With r2SCAN meta-GGA, we obtain for MgB2C (space group No. 38) a heat of formation of -0.1 eV atom⁻¹.